Simulation summary

Ba<sub>4</sub>Mg<sub>2</sub>B<sub>3</sub>C<sub>9</sub>O<sub>15</sub>N<sub>9</sub> (R3, no. 146)
functional: DFT-HSE06
theoretical least direct gap: 5.84 eV
theoretical band gap with spin-orbit coupling: 5.82 eV
density: 3.78 g/cm³
energy above competing phases: 26 meV/atom

Sc<sub>3</sub>ZnAl<sub>7</sub>Ge(113) surface (Pmmm, no. 47)
functional: DFT-r2SCAN
work function: 4.29 eV